First-principles data

DD-PBE0 on HSE06 geometries gives the tin-oxygen pair (Sn_Ga–Oᵢ) in InGaZnO₄ (IGZO) (space group P2/m) (Ga and Zn ordered in rows, charge 0, spin 1/2, about C1 symmetry, nucleus: In with 6 O at 2.14 to 2.22 Å, 4.04 Å from the atom with the most spin) (remark: this charge is never the stable one; the isotropic part lacks core polarization) an isotropic hyperfine coupling constant a_iso for ¹¹⁵In of -19.5 MHz and an axial component of the ¹¹⁵In hyperfine tensor, (A∥ − a_iso)/2 of 1.51 MHz.
GGA-PBEsol gives the band of the C-H stretch of CH bonded to two C and Hf (5 modes per cell) at the reacting site after the step O-Hf(C5H5)(NMe2)2* → O-HfH(C5H5)(NMe2)* + MeN=CH2 (earlier: HfCp(NMe2)3 binds at O-H and loses NMe2 as HNMe2) on α-cristobalite SiO₂(101) surface with 4.9 single silanol groups per nm² (supercell cross-section 1.6 nm²) (remark: not checked against measurements; the product may have lower forms) an integrated IR absorption intensity per cell, polarised along the surface normal of 4.3 km/mol.